Simulation summary

PCl3 on the Si(100)-(2×1):Cl surface, one Cl on every dimer atom, adsorbed as the whole molecule, 0.85 per square nanometre by r²SCAN+rVV10 -> closest-contact distance between adsorbate P and surface Cl atoms not bonded to each other 3.51 angstrom, largest adsorption-induced change in P-Cl bond length 0.007 angstrom